Computed values

crystal & symmetry & system & method & remark & result \\
\hline
(101̄1)-oriented Eu₂O₂S surface & P3̄m1, No. 164 & 5.9 Å thick & HSE06 & - & net spin moment 2.40 μ_B/atom \\
(0001)-oriented VRh₃ surface & P6₃/mmc, No. 194 & 6.4 Å thick & HSE06 & - & theoretical energy band gap 0.00 eV \\
(101)-oriented Ga₂Sn₂Bi surface & I4/mmm, No. 139 & 11.2 Å thick & PET-OMat-S (machine-learned potential) & - & E_surf 0.27 J/m² \\
Zr₂TiCN₂ & P3m1, No. 156 & Zr-site Ta (next to 3 C and 3 N), 1 out of 8 & PBEsol & - & DOS near EF (about ±0.4 eV) 0.331 states/eV per atom \\
Hf₃ZrIn₃ & P6₃/m, No. 176 & - & r2SCAN & - & DOS near EF (about ±0.4 eV) 0.637 states/eV per atom \\
WAlO4 & C2/m & Re substituting for W, 1 in 6 & r2SCAN & - & net μ_spin per cell 1 μ_B; maximum site-projected spin moment 0.453 μ_B \\
tetragonal Cu₂CdGeSe₄ & - & Ge-site Pd, 1 out of 5 & HSE06 & doubtful: it includes the strain energy of another functional's geometry & energy of substitution 2.01 eV \\
Nb₂GaC MAX phase & - & Ga-site Zn, 1 out of 8 & PBEsol & - & energy of substitution 0.67 eV \\
MnPd₆Bi & P4/mmm, No. 123 & neutral vacancy on the Pd sublattice (next to 4 Bi and 8 Pd), 32-atom simulation cell & r2SCAN & - & mean radial displacement of the defect's first coordination shell (positive outward) -0.032 Å; maximum host-atom displacement Δr_max 0.059 Å \\
Ag₄Au₄Al & Cm, No. 8 & - & PBEsol & - & incompressibility 142 GPa \\
CaCu2Pd2Zn2 & Imm2 & - & PET-OMAD-S (machine-learned potential) & - & formation energy -0.37 eV per atom \\
(010)-oriented Ti₅FeN₆ surface & C2/m, No. 12 & 13.4 Å thick & r2SCAN & not the ground state & DOS near EF (about ±0.2 eV) 0.335 states/eV per atom; spin polarization ratio near the Fermi energy -0.31 %; maximum site-projected spin moment 3.415 μ_B \\
InGa₂AlS₆ & C2/c, No. 15 & neutral vacancy on the S sublattice (next to 1 Al, 1 Ga and 1 In), supercell size: 40 atoms, reference: pure elements & HSE06 & doubtful: it includes the strain energy of another functional's geometry & ΔEf 2.21 eV \\
ZrNb₂Al & P4/mmm, No. 123 & - & TASK & - & DOS near EF (about ±0.4 eV) 0.839 states/eV per atom \\
CsKS & Pnma, No. 62 & - & PBEsol & - & onset energy of strong light absorption (abs. coeff. 10/μm) 3.475 eV; reflectivity R(λ = 589 nm) 14.47 %; refractive index at 589 nm 2.228; extinction coefficient κ (λ = 589 nm) 0.000; refractive index at 193 nm 1.357; extinction coefficient κ (λ = 193 nm) 1.170 \\
T′-La2CuO4 & I4/mmm & Gd substituting for La, 1 in 10 & r2SCAN & - & DOS near EF (about ±0.4 eV) 0.136 states/eV per atom; spin polarization ratio near the Fermi energy 9.63 %; net μ_spin per cell 6.455 μ_B; maximum site-projected spin moment 6.916 μ_B \\
(101)-oriented Zr₄NiAg surface & P4/mcc, No. 124 & 6.2 Å thick & PBEsol & - & E_surf 1.75 J/m² \\
ZrSSe & Pm, No. 6 & Zr-site Nb (next to 4 S and 2 Se), 1 out of 8 & r²SCAN+D3(BJ) & doubtful & net μ_spin per cell 1 μ_B; maximum site-projected spin moment 0.568 μ_B \\
(110)-oriented CuGeP₂ surface & I4̄2d, No. 122 & 5.6 Å thick & HSE06 & - & electron work function 5.38 eV \\
ZnCd₅Be₂S₄Te₄ & Cm, No. 8 & - & PBEsol & - & formation energy -0.50 eV per atom \\
NdZnAsO & P4/nmm & - & r2SCAN & doubtful: the cells may be in different spin or electronic states, so their differences needn't come from the stated change & net spin moment 0.76 μ_B/atom \\
V8Ru & I4/mmm & - & r²SCAN+SOC & - & DOS near EF (about ±0.2 eV) 1.201 states/eV per atom \\
CoCu & P4/nmm, No. 129 & - & MACE-MPA-0 (machine-learned potential) & - & formation energy 0.11 eV per atom \\
Pd₄Au₄Ag & - & (100) thin film, about 8 Å thick, orientation given in the ordered crystal's axes, with copper in place of the outermost gold & PBEsol & - & DOS near EF (about ±0.2 eV) 0.881 states/eV per atom \\